Calculated properties

At the r²SCAN level, PbSi$_4$GeC$_4$ (No. 8) shows a DOS near E$_F$ (about ±0.2 eV) of 0.124 states/eV per atom.
At the WC level, CaCuF$_6$ (No. 148) ((0001)-plane biaxial strain: +0.8%) (remark: doubtful: the average over energy may be far from the value at the Fermi level itself, and can even change the other way) shows a DOS near E$_F$ (about ±0.2 eV) of 0.656 states/eV per atom.
At the vdW-DF3-opt1 level, NiCuAl (Cmcm) (+2.4% biaxial strain in the (010) plane) shows a DOS near E$_F$ (about ±0.2 eV) of 0.309 states/eV per atom, an energy difference ΔE with respect to the unstrained lattice of 9.909 meV/atom and an average in-plane stress (tensile positive) of 5.780 GPa.
At the r2SCAN+SOC level, BaCa$_2$Al (No. 123) shows a DOS near E$_F$ (about ±0.2 eV) of 1.049 states/eV per atom and an average band velocity magnitude at E$_F$ of 3.458 10⁵ m/s.